Within LDA, the (101) facet of α-TeO2 [No. 92] (thickness t = 12.2 Å) is found to have an IP of 6.38 eV.
Within HSE, the (110) surface of ZnSnBi2 [I-42d] (6.9 Å film) is found to have an IP of 4.49 eV.
The (11-20) facet of rhombohedral Ag2PbMnCl6 [No. 148] (thickness t = 13.3 Å) was studied in r²SCAN, where its IP equals 6.45 eV.
The (100) facet of orthorhombic SrHN [No. 63] (thickness t = 12.9 Å) was studied in HSE, where its IP equals 2.77 eV.
The neutral Se vacancy (VSe) in a sheet of TeSe2 (36 atoms/cell) was studied in HSE (remark: doubtful: the cells may differ in a second way, such as a distortion that only some of them made, so their differences needn't come from the stated change), where its IP equals 5.75 eV.
Within r2SCAN+D3(BJ), the (11-20) facet of hexagonal NaIBr2 [No. 194] (thickness t = 4.6 Å) is found to have an IP of 6.61 eV.
The (100) facet of orthorhombic AgIn2SbTe2 [No. 36] (thickness t = 13.7 Å) was studied in HISS, where its IP equals 4.96 eV.
Within HSE06+D3, a sheet of ZrS2Br2 [C2/m] (3 layers) is found to have an IP of 6.76 eV.
The (001) facet of LiFeSi2O6 pyroxene [No. 15] (thickness t = 9.9 Å) was studied in r2SCAN+rVV10 (remark: not the ground state), where its IP equals 6.48 eV.
The (010) surface of CsOsNO3 [Pnma] (3.6 Å film) was studied in HSE, where its IP equals 7.72 eV.
Within BEEF-vdW, the (100) surface of Fr2MoOCl5 [I4mm] (3.6 Å film) is found to have an IP of 5.60 eV.
The (100) facet of tetragonal Mg3Hg2Se5 [No. 119] (thickness t = 6.4 Å) was studied in r²SCAN, where its IP equals 5.43 eV.
The (10-11) facet of hexagonal WN2 [No. 181] (thickness t = 11.9 Å) was studied in GGA-PBEsol, where its IP equals 4.96 eV.
Within r²SCAN, the (110) facet of orthorhombic GaAlAsSb [No. 26] (thickness t = 14.4 Å) is found to have an IP of 5.05 eV.
A (010) thin film of NaGaO2 (t ≈ 7 Å, outermost Na atoms replaced with Ag) was studied in WC, where its IP equals 5.96 eV.
The (11-20) facet of trigonal HgGeSe [No. 156] (thickness t = 3.9 Å) was studied in r²SCAN, where its IP equals 5.07 eV.